| Formula | Symmetry | Theory | Result |
|---|---|---|---|
| TaV₅Mo₆ | Immm, no. 71 | DFT (r2SCAN) | ρλ product along the least favorable axis 8.11 ×10⁻¹⁶ Ω m² |
| Y₂ScHfP₄ | P2/m, no. 10 | DFT (r2SCAN) | ρλ product along the least favorable axis 23.7 ×10⁻¹⁶ Ω m² |
| V₆WCr₂ | P1̄, no. 2 | DFT (r2SCAN) | ρλ product along the least favorable axis 12.4 ×10⁻¹⁶ Ω m² |
| SrLa₂Pd₉ | R3̄m, no. 166 | DFT (r2SCAN) | ρλ product along the least favorable axis 70.4 ×10⁻¹⁶ Ω m² |
| Sr₂MgIn₄Al₃ | P4̄m2, no. 115 | DFT (r2SCAN) | ρλ product along the least favorable axis 88.9 ×10⁻¹⁶ Ω m² |
| Ba₄PAt₃ | Cmmm, no. 65 | r²SCAN+rVV10 | ρλ product along the least favorable axis 41.7 ×10⁻¹⁶ Ω m² |
| Sc₄Cu₂ZnGa | R3̄m, no. 166 | DFT (r2SCAN) | ρλ product along the least favorable axis 13.3 ×10⁻¹⁶ Ω m² |
| Zr₂TiPd₉ | P4/mmm, no. 123 | DFT (r2SCAN) | ρλ product along the least favorable axis 87.6 ×10⁻¹⁶ Ω m²; spin polarization of the current -2 % |